Simulation summary

PBEsol predicts that the point defect S_C in tetragonal Zr₄CN₃ (P4/mmm) (1 out of 4) has a ΔE_sub of 0.19 eV.

r2SCAN+SOC predicts that the point defect Ta_Zr in cubic YZr₃N₄ (Pm3̄m) (1 out of 12) has a ΔE_sub of 2.13 eV.

HSE06 predicts that Co substituting for Ge in hexagonal GeSb4Te7 (P-3m1) (1 in 4) (remark: doubtful: it includes the strain energy of another functional's geometry) has a ΔE_sub of -0.02 eV.

PBEsol predicts that the point defect Sr_Ba in hexagonal Ba₂Cu₆P₃ (P6̄2m) (1 out of 6) has a ΔE_sub of 0.11 eV.

r2SCAN+rVV10 predicts that Lu substituting for Zr in MgZrF6 (Fm-3m) (1 in 4) has a ΔE_sub of 4.24 eV.

PBEsol predicts that P substituting for N (site 5 of 6) in Zn3Al2Zr3N8 (Cm) (1 in 16) has a ΔE_sub of 0.80 eV.

r²SCAN predicts that the point defect Ti_Nb (site 3 of 6) in triclinic Nb₃S₅ (P1) (1 out of 12) has a ΔE_sub of -0.19 eV.

PBEsol predicts that Hg substituting for Zn (4-fold site) in KZn4P3 (R-3m) (1 in 16) has a ΔE_sub of 0.75 eV.

vdW-DF3-opt1 gives the point defect Mo_Nb in trigonal niobium digermanide (P3₂12) (1 out of 9) (remark: doubtful: it includes the strain energy of another functional's geometry) a ΔE_sub of 0.78 eV.

vdW-DF3-opt1 predicts that the point defect Ge_Te (3-fold site) in rhombohedral SnSb₂Te₄ (R3̄m) (1 out of 16) (remark: doubtful: it includes the strain energy of another functional's geometry) has a ΔE_sub of 0.84 eV.

SevenNet-l3i5 (machine-learned potential) gives the point defect S_O (site 3 of 3) in monoclinic strontium tellurite (P2₁/c) (1 out of 24) a ΔE_sub of 2.31 eV.

r2SCAN+SOC gives the point defect Te_P (site 2 of 3) in orthorhombic La₂Pd₃AuP₄ (C222) (1 out of 12) (remark: doubtful: it includes the strain energy of another functional's geometry) a ΔE_sub of 1.33 eV.